With PBE0-D3(BJ)//ωB97X-D3(BJ), we obtain for gaseous V(SMe)4 (name: tetrakis(methanethiolato)vanadium) (remark: not checked against measurements) a vertical electron affinity of 1.72 eV, an adiabatic electron affinity of 2.25 eV and an anion vertical detachment energy of 2.55 eV.